Compound & Space group & Case & Functional & Remark & Result \\
\hline
BeMnO$_4$Zn$_2$ & I$\bar{4}$2m, No. 121 & -2.4% strain along [110], no Poisson relaxation & CAM-B3LYP & - & theoretical band-gap energy 5.5 eV \\
CInNbV & P$\bar{3}$m1, No. 164 & - & GGA-PBEsol & - & lowest zone-centre optic mode frequency (negative when imaginary) 67.86 cm⁻¹; ρ$_{ab}$ (phonon-limited, 300 K) 33.82 μΩ-cm; c-axis ρ$_e$-ph at 300 K 93.71 μΩ-cm; EPC constant λ 0.490; electron MFP at 300 K 3.912 nm \\
FeP$_2$ & I4/mcm, No. 140 & - & PET-OMat-S (machine-learned potential) & without LO-TO splitting & highest optical phonon frequency at Γ 402 cm⁻¹ \\
AuIrTi$_4$ & P4/mmm, No. 123 & - & MS0 & - & atomic volume 16 Å³/atom \\